{"compound": "amorphous Zr2Al2O7", "system": "one H2 molecule, at one cell's bottleneck, in a ring of 3 Al, 1 Zr and 4 O atoms, centred 1.64 Å from the nearest atom of the undisturbed glass, closest contact H to O 1.76 Å", "method": "rev-vdW-DF2 on r2SCAN+rVV10 geometries", "remark": "not checked against measurements; a learned potential made the glass; for the intact gas, which may also react with the glass; a lower path may be missing", "activation energy for permeation, from the gas phase to the top of the easiest path through the glass [eV]": 2.33, "energy barrier for diffusion along the easiest path through the glass (highest point minus lowest-energy site) [eV]": 2.12}
{"compound": "fluorite CaF2", "system": "migration of the Ga interstitial, path: the lowest for long-range travel, charge +1", "method": "DFT-HSE06", "remark": "not checked against measurements", "E_m [eV]": 1.60}
{"compound": "Cu/Al(111) (single adatom, 3% biaxial tensile strain)", "method": "transition-state theory on PBEsol with r2SCAN+rVV10's prefactor", "remark": "not checked against measurements; only a scale, as the barrier is under 3 kT", "surface-diffusion hop rate per path, lowest-barrier direction, 25 °C [s⁻¹]": 2.2e+11, "surface-diffusion hop rate per path, lowest-barrier direction, 100 °C [s⁻¹]": 3.7e+11, "surface-diffusion hop rate per path, lowest-barrier direction, 250 °C [s⁻¹]": 6.6e+11, "surface-diffusion hop rate per path, lowest-barrier direction, 400 °C [s⁻¹]": 9.1e+11}
{"compound": "cyclo[C(CH3)CH(O)CHCHCH](ads) + O(ads) → cyclo[C(CH3)CH(O)CHCCH](ads) + OH(ads) on Ir(100)", "method": "rev-vdW-DF2", "remark": "the barrier may be too low, as DFT didn't follow the whole path", "stretched C-H bond length in the TS geometry (bond breaking) [Å]": 1.61, "d(H–O) at the transition state for the incipient bond [Å]": 1.07, "imaginary frequency of the transition state (magnitude, rigid slab) [cm^-1]": 202, "q_Bader(ads) at the TS [e]": -1.12, "ZPVE correction to the forward barrier height [eV]": -0.12}
{"compound": "monoclinic (P21/c) ZrO2 with Sc on 6.25% of the cation sites and H on 3.12% of the anion sites", "system": "stress-free, one quasi-random Zr30Sc2O62H2 cell", "method": "r2SCAN+rVV10", "ρ [g/cc]": 5.667, "effective polar optical phonon frequency [cm^-1]": 360}
{"compound": "ScAl", "space_group": "Pm-3m", "system": "dissolved Mn, rich limits set by the pure elements or spontaneous vacancies, ignoring other compounds", "method": "optB86b-vdW on r2SCAN geometries", "remark": "the same calculation in r2SCAN missed its lab check; this route is in doubt", "equilibrium activation energy for diffusion by the Sc vacancy mechanism, relative to its most stable site (Sc-rich limit) [eV]": 4.00, "activation energy for Al-vacancy-mediated diffusion at equilibrium under Sc-rich conditions, referenced to the most stable site [eV]": 3.15, "activation energy for Sc-vacancy-mediated diffusion at equilibrium under Al-rich conditions, referenced to the most stable site [eV]": 1.67, "equilibrium activation energy for diffusion by the Al vacancy mechanism, relative to its most stable site (Al-rich limit) [eV]": 4.63}
{"compound": "short-circuited Mo(110)/Pca2_1-Hf0.5Zr0.5O2(001)/Mo(110) heterostructure", "system": "8 cation planes thick, ordered alloy, bcc Mo strained to fit the film, single domain, polarization counted from cubic fluorite, with Sn in place of all the outermost cations at its top interface, polarized away from the top interface", "method": "RPBE on r2SCAN+rVV10 geometries", "remark": "not checked against measurements; an interface reacted", "electron barrier shift ΔΦ_e at the upper interface (nonstoichiometric minus stoichiometric) [eV]": 0.79}
{"compound": "amorphous indium zinc oxide with an atomic In:Zn ratio of 1:1", "system": "O atom (neighbours Zn at 1.95 Å (which has 4 O), In at 2.07 Å (5 O), In at 2.14 Å (6 O), In at 2.25 Å (5 O); 2.55 Å from the defect) at an O vacancy (charge 0; the missing O was bonded to 3 In and 1 Zn; nearest metals Zn at 1.6 Å, In at 2.0 Å, In at 2.0 Å, In at 2.9 Å and In at 3.1 Å), 1 eV broadening applied, energy calibrant: measured ZnO peak", "method": "LAK with a full core hole on r2SCAN geometries", "remark": "not checked against measurements; a learned potential made the glass", "O K-edge absorption cross section at the 1st of 5 peaks [Mb]": 0.85, "σ_peak (O K-edge, 2nd of 5 peaks) [Mb]": 1.05, "photoabsorption cross-section σ at the 3rd of 5 O K-edge peaks [Mb]": 0.51, "O K-edge absorption cross section at the 4th of 5 peaks [Mb]": 0.48, "O K-edge absorption cross section at the 5th of 5 peaks [Mb]": 0.41}
{"compound": "ordered Hf0.5Zr0.5O2", "space_group": "Pc", "system": "O vacancy next to a La substitutional on Zr (V_O–La_Zr), on the O sublattice with 1 Hf and 2 Zr neighbours, average bond length 2.11 Å, total magnetization 0 μB for q = +1 and 1 μB for q = 0", "method": "DFT-HSE06", "remark": "such barriers missed their lab check, and real ones can be far lower", "Marcus activation energy for electron capture by the defect in charge state +1 [eV]": 0.07}
{"compound": "monoclinic ZrO2", "space_group": "P21/c", "system": "La substitutional on Zr next to a Ge substitutional on Zr (La_Zr–Ge_Zr), q = -1", "method": "DFT-r2SCAN", "remark": "such values missed their lab check, which had only other elements", "initial-state Zr 3d BE shift vs. pristine bulk (one atom at 3.0 Å from the defect center, lower-valued of 2 distinct environments there) [eV]": -0.42, "initial-state Zr 3d core-level shift (CLS, binding-energy scale) from pristine bulk for one atom in the shell 3.0 Å from the defect center, higher in value of the shell's 2 site classes [eV]": -0.20, "initial-state ΔBE(Zr 3d) vs. defect-free crystal (single atom at r = 4.6 Å from defect center) [eV]": -0.36}
{"compound": "Si(100)-(2×1), with one H on each dimer atom", "system": "etch step (*Si)2(*SiH)SiBr + HBr(g) → (*Si)(*SiH)SiBr2 + *SiH (HBr breaking the Si-Si back bond), 1.18 nm² cell", "method": "HSE06-D3(BJ)//r2SCAN+rVV10", "remark": "its k-points omit Γ, so the gap may be too wide", "calculated thin-slab energy gap before the reaction step, taking surface states into account [eV]": 2.10, "pre-reaction highest occupied energy level of the slab with respect to vacuum [eV]": -5.71, "lowest unoccupied level of the slab relative to the vacuum level before reaction [eV]": -3.61, "calculated band gap E_g of the thin slab after reaction (surface states included, any gas-phase product removed) [eV]": 2.20, "vacuum-referenced energy of the slab's highest occupied state after reaction and desorption of any volatile product [eV]": -5.90, "lowest unoccupied energy level of the slab relative to vacuum after the reaction step and removal of any gaseous product [eV]": -3.70}
{"compound": "an O vacancy near the interface of HfO2 on In-terminated InP(001)", "system": "2.1 Å into the amorphous HfO2 from interface 1, the upper cation-terminated (001) face of InP against HfO2, at a site bonded to 3 Hf, Fermi level at the VBM of InP, against O2 molecules", "method": "DFT-r2SCAN", "remark": "one site in one model; includes a wider rearrangement of the stack; the carrier is trapped on other atoms nearby; not converged with the cell's size; not checked against measurements", "formation energy for a defect charge of 0 [eV]": 4.29}